DFT results

compound, space group, system, theory, remark, isotropic ¹⁷⁷Hf hyperfine coupling a [MHz], axial ¹⁷⁷Hf hyperfine coupling b (A∥ = a + 2b) [MHz]
monoclinic HfO2, -, "Y at the Hf position adjacent to Zr at the Hf position, charge 0, spin 1/2, about C1 symmetry, nucleus: Hf with 7 O at 2.05 to 2.18 Å, 2.16 Å from the atom with the most spin", DD-PBE0 on HSE06 geometries, the isotropic part lacks core polarization, -16.9, -0.65
tetragonal HfSiO4, "I4_1/amd, tetragonal", "F at the O position adjacent to a vacant O site, charge -2, spin 1/2, about Cs symmetry, nucleus: Hf with 6 O at 2.09 to 2.33 Å and 1 F at 2.23 Å, 3.4 Å from the atom with the most spin", hybrid DFT (HSE06), "hardly checked against measurements for such a metal; the orbital term is left out, and may be large; the isotropic part lacks core polarization", -15.5, -0.58
ordered Hf0.5Zr0.5O2, "Pc, monoclinic", "Al at the Zr position adjacent to F at the O position, polar orthorhombic phase, Hf and Zr in alternate (001) planes, charge -1, spin 1/2, on the O site with 1 Hf and 2 Zr at a mean 2.11 Å, about C1 symmetry, nucleus: Hf with 7 O at 2.05 to 2.28 Å, 3.29 Å from the atom with the most spin", DD-PBE0 on HSE06 geometries, hardly checked against measurements for such a metal; the isotropic part lacks core polarization, -9.34, 3.88